First-principles data

r2SCAN gives the (102) surface of PdS (space group P42/mmc) a surface formation energy of 0.86 J m⁻².
r²SCAN+rVV10 gives BiInSe3(100) (space group P21/m) a surface formation energy of 0.28 J m⁻².
r2SCAN predicts that the (11-23) surface of Ca3NiMnO6 (space group R-3c) has a surface formation energy of 1.36 J m⁻².
r2SCAN gives the (210) surface of Ag2HgO2 (space group P43212) a surface formation energy of 0.54 J m⁻².
r2SCAN predicts that V6Mo(40-41) (space group R-3) has a surface formation energy of 2.93 J m⁻².
r²SCAN+rVV10 predicts that the (111) surface of KAg3Te2 (space group C2/m) has a surface formation energy of 0.39 J m⁻².
r2SCAN predicts that the (312) surface of Nb4NiGe (space group I422) (no spin) has a surface formation energy of 2.47 J m⁻².
r2SCAN predicts that BiZr2O2(001) (space group I4/mmm) has a surface formation energy of 0.89 J m⁻².
r2SCAN gives Mg3Ag4(107) (space group I4/mmm) a surface formation energy of 0.95 J m⁻².
r²SCAN+rVV10 predicts that ZnSiAsP(211) (space group I212121) has a surface formation energy of 1.08 J m⁻².
r²SCAN+rVV10 predicts that CsBeCl3(0001) (space group R3m) has a surface formation energy of 0.15 J m⁻².
r2SCAN predicts that the (100) surface of AcAs (space group Fm-3m) has a surface formation energy of 0.60 J m⁻².